Calculated properties

Task: estimate the PBEsol+DMFT result for the Ca_{Cu} defect (site 2 of 3) in Cu2C3S3 in P-1 (1 out of 8).
Answer: largest long-lived d-shell local moment in the paramagnetic state 0.033 Bohr magnetons and highest instantaneous on-site magnetic moment of the d electrons 0.408 Bohr magnetons

Task: estimate the PBEsol+DMFT result for Ti4Co3Pt in C2/m.
Answer: largest long-lived d-shell local moment in the paramagnetic state 0.421 Bohr magnetons, highest instantaneous on-site magnetic moment of the d electrons 1.631 Bohr magnetons and quasiparticle mass enhancement 1/Z 1.474

Q: What does PBEsol+DMFT give for ZrMn6AlIn4Sn in P-6m2?
A: The largest long-lived d-shell local moment in the paramagnetic state is 3.277 Bohr magnetons and the highest instantaneous on-site magnetic moment of the d electrons is 3.496 Bohr magnetons.

Task: estimate the PBEsol+DMFT result for ZrWMoN2 (010) in Cc (d_slab = 5.2 Å).
Answer: largest long-lived d-shell local moment in the paramagnetic state 0.129 Bohr magnetons and highest instantaneous on-site magnetic moment of the d electrons 1.745 Bohr magnetons

Task: estimate the PBEsol+DMFT result for the F_{O} defect (next to 1 Ti) in Ba3ZrTi2O9 in Amm2 (1 out of 18).
Answer: largest long-lived d-shell local moment in the paramagnetic state 0.066 Bohr magnetons and highest instantaneous on-site magnetic moment of the d electrons 1.105 Bohr magnetons

Task: estimate the PBEsol+DMFT result for the Ga_{Sn} defect in Mn2AgSnSe4 in I-42m (1 out of 4).
Answer: largest long-lived d-shell local moment in the paramagnetic state 4.305 Bohr magnetons and highest instantaneous on-site magnetic moment of the d electrons 4.365 Bohr magnetons

Q: What does PBEsol+DMFT give for Fe2CoGe (110) in F-43m (d_slab = 8.0 Å)?
A: The largest long-lived d-shell local moment in the paramagnetic state is 2.559 Bohr magnetons and the highest instantaneous on-site magnetic moment of the d electrons is 2.767 Bohr magnetons.

Task: estimate the PBEsol+DMFT result for Fe substituting for Cr (next to 3 Al and 9 Cr) in Cr5Al8 in R3m (1 in 10).
Answer: largest long-lived d-shell local moment in the paramagnetic state 1.031 Bohr magnetons and highest instantaneous on-site magnetic moment of the d electrons 2.243 Bohr magnetons